First-principles data

Calculations on Hf on Al's site next to O on N's site in wurtzite AlN (P63mc) (charge -1, spin 1/2, about Cs symmetry, nucleus: Al with 4 N at 1.86 to 1.90 Å, 3.32 Å from the atom with the most spin, mean of 2 alike) with HSE06 yield an atomic spin population (Voronoi partitioning) of 0.007 electrons, a s-projected spin magnetization within the atom's PAW sphere of 0.003 electrons, a site-projected net spin of p character (PAW sphere) of 0.003 electrons and a N_d↑ − N_d↓ in the atom's PAW sphere of 0.001 electrons.

Calculations on (001)-oriented polar orthorhombic ZrO₂ (space group Pca2_1) between short-circuited (110)-oriented tungsten electrodes (8 cation planes thick, bcc W strained to fit the film, abrupt single-domain model, polarization counted from cubic fluorite, with 1/2 O removed for each outermost cation at its top interface, polarized away from the top interface) with r²SCAN+rVV10 (remark: not checked against measurements) yield a top-interface n-type SBH change from its stoichiometric value of -0.20 eV.

Calculations on a C atom (in C8H20N2OTa; bonded to 3 H and C; C-C 1.53 Å; one of 3 alike) of the adsorbed product of the step O-Ta(NtBu)(NEt2)2* + H2O → O-Ta(NtBu)(NEt2)(OH)* + HNEt2 (earlier: Ta(NtBu)(NEt2)3 binds at O-H and loses NEt2 as HNEt2) on hydroxylated (1̄11) face of monoclinic-phase HfO₂ bearing 2.3 terminal and 2.3 bridging OH groups per square nanometer (adsorption density 0.76 nm⁻²) with HSE06 ΔSCF on r²SCAN+rVV10 geometries (remark: not checked against measurements; the product may have lower forms) yield a core-level C 1s binding-energy shift (relative to C bonded to 3 H and C in gaseous Ta(NtBu)(NEt2)3, C-C 1.53 Å) of -0.17 eV.

With rev-vdW-DF2, we obtain for the band of the Si-O stretch of O bonded to Hf and Si (mixed with the Hf-O stretch of O bonded to Hf and Si; one mode per cell) at the reacting site after the step O-Hf(OMe)3* + H2S → O-Hf(OMe)2(SH)* + MeOH (earlier: Hf(OMe)4 monomer binds at O-H and loses OMe as MeOH) on α-cristobalite SiO₂(101) surface with 4.9 single silanol groups per nm² (1.6 nm² surface cell) (remark: not checked against measurements; the product may have lower forms) an IR intensity per cell with the field normal to the surface of 280 km/mol.

With DD-PBE0 on r²SCAN geometries, we obtain for an extra Tl atom in porous organosilicate glass (SiCOH) with two methyl groups to three Si (q = +2 e, Fermi level in mid-gap, arithmetic mean over the global-minimum sites of the cells) (remark: not checked against measurements; the glass is a bond-switching model) a solution energy (atomic Tl reference) of 1.30 eV.

With DD-PBE0 on HSE06 geometries, we obtain for ruthenium in an interstitial position (Ruᵢ) in sapphire (alumina) (charge 0, spin 1, about S6 symmetry, nucleus: Al with 6 O at 1.84 to 1.98 Å, 3.69 Å from the atom with the most spin, mean of 6 alike) (remark: the ground state is unsure) an aluminum-27 nuclear quadrupole coupling eQV_zz/h of -5.37 MHz and an atomic spin population (Voronoi partitioning) of 0.002 electrons.

With LAK ΔSCF on r²SCAN geometries, we obtain for an O atom (neighbours Ga at 1.87 Å (which has 4 O), In at 2.15 Å (6 O), In at 2.16 Å (4 O); 2.44 Å from the defect) at interstitial H (charge -1; as H on metal; nearest metals Ga at 1.8 Å, In at 1.9 Å, Ga at 2.6 Å, In at 2.8 Å and Zn at 3.5 Å) in amorphous InGaZnO₄ quenched at 3 K/ps (remark: not checked against measurements; a learned potential made the glass; usually not the lowest form at this charge; includes a lasting rearrangement of the glass; without the cell's charged background, about 0.2 eV higher per unit of positive charge) a ΔE_B(O 1s) with respect to the pristine-film O average of -0.62 eV.

Calculations on F on O's site in amorphous In-Ga-Zn oxide (In:Ga:Zn = 2:1:1) (at an O site originally bonded to Zn at 1.97 Å, In at 2.16 Å, In at 2.18 Å, In at 2.26 Å) with DD-PBE0 (remark: a learned potential made the glass; not checked against measurements; one site in one model) yield a Fermi level, counted upwards from the conduction band minimum, at which the ion takes two electrons and parts into a neutral O vacancy and a distant ion (charge +1) of 0.45 eV.

With LAK on r²SCAN geometries, we obtain for an O atom (bonded to 1 In and 3 Zn; 3.37 Å from the defect) at an O vacancy holding two H (charge +2; as one H on metal and a hydroxyl; the missing O was bonded to 2 In and 2 Zn; nearest metals In at 2.1 Å, Zn at 2.1 Å, Zn at 2.4 Å, In at 2.8 Å and Zn at 3.0 Å) in amorphous ternary oxide containing indium and zinc in a mole ratio of 1 to 2 (remark: such values missed their lab check; a learned potential made the glass) a ¹⁷O NMR quadrupolar coupling parameter C_Q of 3.07 MHz.

With RPBE//rev-vdW-DF2, we obtain for the dissociation of adsorbed Al(CH₃)₂Cl into adsorbed Al(CH₃)Cl and CH₃ on the Al/Co-terminated CoAl(110) surface already bearing 6.6 CH₃ per nm² (supercell area of 0.91 nm²) (remark: the barrier may be too high, as the path starts above the reactants' lowest state; the saddle has no imaginary mode on a rigid slab) a saddle-point energy with respect to the gaseous reactant of 2.24 eV and a coverage-induced shift of the transition-state energy from its clean-surface value, both relative to the gas phase of 2.45 eV.

Calculations on the tantalum–oxygen complex (Ta_{Hf}–Oᵢ) in ordered Hf₀.₅Zr₀.₅O₂ (Pc, monoclinic) (polar orthorhombic phase, Hf and Zr in alternate (001) planes, charge -2, spin 1/2, about C1 symmetry, nucleus: Hf with 8 O at 2.10 to 2.59 Å, 3.32 Å from the atom with the most spin) with DD-PBE0 on HSE06 geometries (remark: hardly checked against measurements for such a metal; the isotropic part lacks core polarization) yield an isotropic hyperfine coupling constant of ¹⁷⁷Hf of -6.71 MHz and a ¹⁷⁷Hf dipolar HFC A_dip (A∥ = A_iso + 2A_dip) of 1.05 MHz.

With RPBE//rev-vdW-DF2, we obtain for the surface reaction CH₃OH(ads) + O(ads) → CH₃O(ads) + OH(ads) on Ru(101̄5) bearing 8.9 preadsorbed O per nm² (supercell area of 1.35 nm²) (remark: the layer rearranges into a higher form than its reference, and a lower one may exist; the search may have missed a lower arrangement of the layer; a lower minimum lies just before the saddle; the top lies below the separated reactants or products) a transition-state energy relative to the separately adsorbed reactants of -0.12 eV.

With HISS, we obtain for interstitial O near the interface of HfO2 on Si(001) (0.6 Å into the Si from interface 2, the lower (001) face of Si against HfO2, bonded to 2 Si at charge 0, bonded to 1 Hf + 1 Si at charge -2) (remark: one site in one model; one charge is only metastable; includes a wider rearrangement of the stack; its rebonding leaves an atom further out short of a bond; the defect moves or rebonds away from this site; its depth differs with its charge; the same calculation in HSE06 missed its lab check) a 0/-1 CTL with respect to the VBM of Si of 1.99 eV and a -1/-2 CTL with respect to the VBM of Si of 1.52 eV.

Calculations on cleavage along a (101̄0) plane doped with Si at Ta sites in tantalum nitride (P6̄m2, hexagonal) (WC-type, Si at 2.95 atoms/nm² (1 per 4 primitive cells of the plane), neutral cell, cleavage between planes 1.70 Å apart, N outermost on one fracture face and Ta on the other) with r²SCAN+rVV10 on r²SCAN geometries (remark: not checked against measurements; r2SCAN probably overstates the clean faces' magnetism) yield a change in work of separation per Si solute atom vs. the undoped crystal, without surface relaxation of -3.71 eV, a maximum traction under rigid separation (estimated at the r2SCAN peak-traction opening) of 46.7 GPa and a relative shift of the maximum traction from the pure-crystal value, estimated at the opening of maximum traction in r2SCAN of -28.1 %.

Calculations on the reaction Rh(Me-amd)(CO)2* → Rh(Me-amd)(CO)* + CO* on Rh(111) precovered with 1.9 Me-amd per nm² (1.57 nm² cell, Me-amd: N,N'-dimethylacetamidinate) with rev-vdW-DF2 (remark: this method missed its lab check on clean surfaces' barriers) yield an activation energy from the adsorbed reactant of 0.40 eV and a saddle-point energy with respect to the gaseous reactant of -2.96 eV.

With r²SCAN + defect scattering theory, we obtain for O at a vacancy of Cu near Cu on Al's site in Cu2Al3 (P-3m1) (replacing one 1a Al atom) (remark: not checked against measurements) a Δρ_0,avg/c in the dilute limit of 32.4 μΩ cm per at.%, a dρ_0,a/dc (c → 0) of 28.7 μΩ cm per at.% and a c-axis residual resistivity per atomic percent in the dilute limit of 40.0 μΩ cm per at.%.